an individual ruthenium atom adsorbed on the (110) surface of tantalum under an equibiaxial compressive strain of 3% was studied in r²SCAN+rVV10, where its nearest-neighbour distance to Ta at the preferred adsorption site equals 2.42 Å, its height above the topmost atom of the clean surface at the most stable adsorption site equals 1.71 Å, its Bader charge at the most stable site equals -0.96 e and its adatom spin moment magnitude (Hirshfeld) at the preferred adsorption site equals 0.00 μ_B.